Crystal; Space group; System; Theory; Remark; Result
TaIrSi2; Pmn21; +1.5% biaxial strain in the (001) plane; PET-OMat-S (machine-learned potential); -; V/N 14.7 Å^3/atom
Ta₃V₃GaGe; R3; under 5 GPa pressure; PBEsol; -; V/N 14.7 Å^3/atom
Eu₂InAl₃; R-3m; -; MACE-MPA-0 (machine-learned potential); -; wavenumber of the lowest-lying optical phonon at the Brillouin zone centre (negative if imaginary) 87.58 cm⁻¹
SrHfSb₂Te₂; P4mm; -1.5% biaxial strain parallel to (100); PBEsol; without LO-TO splitting; top zone-centre optical mode 158 cm⁻¹